DFT results

According to r2SCAN+rVV10, an unsupported 8-cation-layer Hf$_{0.5}$Zr$_{0.5}$O$_{2}$ ($\bar{1}$01) slab cleaved from the monoclinic P21/c phase (ordered in alternate Hf and Zr planes, 2×1 simulation cell, zero adsorbate coverage) (remark: not checked against measurements) has an in-plane cation–anion polar displacement magnitude δ$_{∥}$ at the film center of 0.043 Å and an absolute value of the out-of-plane polar displacement u$_{OOP}$ (cations relative to anions, slab centre) of 0.000 Å.